When [Ru(C₂H₃O₃)(H₂O)₄]²⁺(aq) (octahedral, doublet, ligand bound by 1 alcohol OH and 1 carboxyl O, protonated at coordinated alcohol O; ligand, in any protonation state: glycolate) is calculated with ωB97M-V/SMD//B3LYP-D4 with no outer waters, the intrinsic atomic orbital charge on Ru is 1.41 e, the intrinsic atomic orbital charge on the glycolate ligand is -0.37 e, the mean intrinsic atomic orbital charge per water ligand is 0.24 e, the intrinsic atomic orbital charge on the most positive H is 0.456 e and the spin population on Ru is 0.91.

When RuO₃(OH)(H₂O)⁻ (aq) (trigonal bipyramidal, triplet) is calculated with ωB97M-V/SMD//B3LYP-D4 with no outer waters, the intrinsic atomic orbital charge on Ru is 1.79 e, the mean intrinsic atomic orbital charge per oxo ligand is -0.80 e, the intrinsic atomic orbital charge on the water ligand is 0.13 e, the intrinsic atomic orbital charge on the hydroxide ligand is -0.53 e, the intrinsic atomic orbital charge on the most positive H is 0.432 e and the spin population on Ru is 1.06.

We ran ωB97M-V/SMD//B3LYP-D4 with no outer waters on [Ru(C₅H₈NO₂)(H₂O)₄]²⁺(aq) (octahedral, doublet, ligand bound by 1 amine N and 1 carboxyl O; ligand, in any protonation state: L-prolinate) and found that its intrinsic atomic orbital charge on Ru is 1.34 e, its intrinsic atomic orbital charge on the L-prolinate ligand is -0.23 e, its mean intrinsic atomic orbital charge per water ligand is 0.22 e, its intrinsic atomic orbital charge on the most positive H is 0.454 e and its spin population on Ru is 0.91.

When [Ru(C₆H₁₂NO₄)(H₂O)₂]²⁺(aq) (octahedral, doublet, ligand bound by 2 alcohol OH, 1 amine N and 1 carboxyl O, protonated at coordinated alcohol O ×2; ligand, in any protonation state: bicinate) is calculated with ωB97M-V/SMD//B3LYP-D4 with no outer waters, the intrinsic atomic orbital charge on Ru is 1.31 e, the intrinsic atomic orbital charge on the bicinate ligand is 0.30 e, the mean intrinsic atomic orbital charge per water ligand is 0.19 e, the intrinsic atomic orbital charge on the most positive H is 0.449 e and the spin population on Ru is 0.91.

When [Ru(C₅H₁₀NO₂S)(H₂O)₃]²⁺(aq) (octahedral, doublet, ligand bound by 1 amine N, 1 carboxyl O and 1 thioether S; ligand, in any protonation state: L-methioninate) is calculated with ωB97M-V/SMD//B3LYP-D4 with no outer waters, the intrinsic atomic orbital charge on Ru is 1.16 e, the intrinsic atomic orbital charge on the L-methioninate ligand is 0.23 e, the mean intrinsic atomic orbital charge per water ligand is 0.20 e, the intrinsic atomic orbital charge on the most positive H is 0.454 e and the spin population on Ru is 0.93.

We ran ωB97M-V/SMD//B3LYP-D4 with no outer waters on RuOF₅⁻ (aq) (octahedral, singlet) (remark: a closed shell was kept, though an open one is lower) and found that its intrinsic atomic orbital charge on Ru is 2.10 e, its mean intrinsic atomic orbital charge per F ligand is -0.58 e and its intrinsic atomic orbital charge on the oxo ligand is -0.19 e.

When the [Ru(C₆H₆O₇)(H₂O)₄]⁺ cation in water (octahedral, doublet, ligand bound by 1 alcohol O and 1 carboxyl O, protonated at carboxyl O ×2; ligand, in any protonation state: citrate) is calculated with ωB97M-V/SMD//B3LYP-D4 with no outer waters, the intrinsic atomic orbital charge on Ru is 1.32 e, the intrinsic atomic orbital charge on the citrate ligand is -0.99 e, the mean intrinsic atomic orbital charge per water ligand is 0.17 e, the intrinsic atomic orbital charge on the most positive H is 0.445 e and the spin population on Ru is 0.86.

When aqueous [Ru(OH)2(H2O)4]⁺ (octahedral, doublet) is calculated with ωB97M-V/SMD//B3LYP-D4 with no outer waters, the intrinsic atomic orbital charge on Ru is 1.33 e, the mean intrinsic atomic orbital charge per water ligand is 0.18 e, the mean intrinsic atomic orbital charge per hydroxide ligand is -0.52 e, the intrinsic atomic orbital charge on the most positive H is 0.440 e and the spin population on Ru is 0.84.